{"formula": "CsK2InCl6", "sg": "R-3", "xc": "HSE06", "heat of formation [eV per atom]": -1.8}
{"formula": "Al3CuNi2", "sg": "Imma", "xc": "r²SCAN", "isotropic aggregate VP [km s⁻¹]": 6.770, "isotropic aggregate VS [km s⁻¹]": 3.818, "θD from elastic constants [K]": 523.5}
{"formula": "N2NaTa", "sg": "R-3m", "case": "pressure: 2.5 GPa", "xc": "SCAN", "volume [Å³/atom]": 12}
{"formula": "Ba2O6PtTi", "sg": "Fm-3m", "xc": "LDA", "volume [Å³/atom]": 12}
{"formula": "F5GaLi2", "sg": "P4/mmm", "xc": "HSE06", "conduction-band effective mass [m0]": 0.65}
{"formula": "Ir5Pt", "sg": "Cmmm", "case": "+2% biaxial strain parallel to (001)", "xc": "PBEsol", "minimum optical phonon frequency ω_min at the Γ point (imaginary modes negative) [1/cm]": 90.73}
{"formula": "AlLaAgIn", "sg": "F-43m", "xc": "PBEsol", "density ρ [g/cm³]": 7.072, "average nearest-neighbour interatomic distance [angstrom]": 3.094, "lattice parameter along the a axis [angstrom]": 7.146, "average Al-site bond length (8 nearest neighbors) [angstrom]": 3.094}
{"formula": "F6SrVZn", "sg": "P312", "xc": "TASK", "largest single-site spin moment (m_max) [μ_B]": 2.803}
{"formula": "B3NP2", "sg": "Imm2", "xc": "GW (G0W0@HSE06)", "computed bandgap energy [eV]": 1.9}
{"formula": "Cl6Rb3Y", "sg": "R-3", "xc": "PET-MAD-S 1.6 (machine-learned potential)", "minimum optical phonon frequency ω_min at the Γ point (imaginary modes negative) [1/cm]": 48.76}
{"formula": "TaTiSi", "sg": "I4/mmm", "xc": "HSE06", "volume [Å³/atom]": 15}
{"formula": "Cu2Hf", "sg": "P6/mmm", "case": "+2.25% biaxial strain parallel to (0001)", "xc": "SG4", "electronic density of states near the Fermi level (within about 0.2 eV) [states/eV per atom]": 0.554, "mean Fermi velocity ⟨vF⟩ [10⁵ m/s]": 4.482, "half-trace of the in-plane stress tensor (compression negative) [GPa]": 5.212}